First-principles data

We ran HSE06 on an O vacancy near the interfaces of HfO$_{2}$ over SiO$_{2}$ on Si(001) (0.3 Å into the Si from interface 1, the upper (001) face of Si against SiO2, total charge 0, reaction: among the atoms of Si-Si + HCl, a step that breaks Si-Si, Hf-Cl and O-H and forms Si-H, Si-Cl and Si-H) (remark: one path at one site in one model; an end point may not be fully relaxed; not checked against measurements) and found that its initial-state energy, E$_{IS}$, with the lone neutral site and HCl in the gas phase as the energy zero is -0.83 eV.

When V_O near the Si$_{4}$O$_{5}$N$_{2}$/Si(001) interface (0.3 Å into the amorphous Si4O5N2 from interface 1, total charge 0, reaction: Si-Si + HCl → Si-Cl + H-Si) is calculated with r²SCAN (remark: one path at one site in one model; not checked against measurements), the initial-state energy, E$_{IS}$, with the lone neutral site and HCl in the gas phase as the energy zero is -0.16 eV, the apparent activation energy relative to the separated neutral site and gas-phase HCl is 1.46 eV and the ΔE$_{FS}$ vs. neutral site + HCl(g) is -0.10 eV.

We ran HSE06 on a regular silicon-silicon bond close to the Si(001)/nitrided SiO$_{2}$ interface (1.2 Å into the Si from interface 1, total charge 0, reaction: Si-Si + HCl → Si-Cl + H-Si) (remark: one path at one site in one model; not checked against measurements) and found that its initial-state energy, E$_{IS}$, with the lone neutral site and HCl in the gas phase as the energy zero is 0.04 eV and its ΔE$_{FS}$ vs. neutral site + HCl(g) is 0.13 eV.

We ran HSE06 on the oxygen monovacancy in the near-interface region of HfO$_{2}$/SiO$_{2}$ on (001) Si$_{0.75}$Ge$_{0.25}$ under Si-matched in-plane strain (0.3 Å into the Si0.75Ge0.25 from interface 1, the upper (001) face of Si0.75Ge0.25 against SiO2, total charge 0, reaction: among the atoms of Si-Si + HCl, a step that breaks Si-Si and O-H and forms Si-H and Si-H) (remark: one path at one site in one model; not checked against measurements) and found that its initial-state energy, E$_{IS}$, with the lone neutral site and HCl in the gas phase as the energy zero is -0.83 eV.

When a regular C-C bond near the interface of SiO2 on the polar faces of 4H-SiC (model 4) (1.1 Å into the 4H-SiC from interface 1, the Si face, (0001), of 4H-SiC against SiO2, total charge 0, reaction: C-C + HCl → C-Cl + H-C) is calculated with HISS (remark: one path at one site in one model; not checked against measurements), the initial-state energy, E$_{IS}$, with the lone neutral site and HCl in the gas phase as the energy zero is 1.10 eV and the ΔE$_{FS}$ vs. neutral site + HCl(g) is 5.32 eV.